{"compound": "Nb3MoS7Se", "space_group": "R3m", "system": "neutral vacancy on the sulfur sublattice (site 4 of 7), periodic cell with 36 atoms", "method": "r2SCAN+rVV10", "mean outward shift of the defect site's first shell of neighbours [Å]": 0.197, "largest shift of a host atom [Å]": 0.584}
{"compound": "RhPtAl2", "space_group": "Cmmm", "system": "neutral rhodium-on-aluminum antisite, periodic cell with 32 atoms", "method": "r2SCAN", "mean outward shift of the defect site's first shell of neighbours [Å]": 0.006, "largest shift of a host atom [Å]": 0.192}
{"compound": "K2CuPbN6O12", "space_group": "Fmmm", "system": "neutral N vacancy, 44-atom cell", "method": "PBEsol", "mean outward shift of the defect site's first shell of neighbours [Å]": -0.626, "largest shift of a host atom [Å]": 1.163}
{"compound": "Zr2Zn3Ga3", "space_group": "Pmmm", "system": "neutral vacancy on the zinc sublattice (site 1 of 3), periodic cell with 32 atoms", "method": "r2SCAN", "mean outward shift of the defect site's first shell of neighbours [Å]": -0.026, "largest shift of a host atom [Å]": 0.074}